Computed values

Q: What does LDA give for HfTiSi2O8 (I-4m2) (+2.4% biaxial strain in the (001) plane, other dimensions held)?
A: The calculated E_g is 2.2 eV.

Q: What does SCAN give for CoZnO2 (P3m1) (P3m1 order with 33% unlike pairs)?
A: The largest local magnetic moment (spin contribution) is 2.632 Bohr magnetons.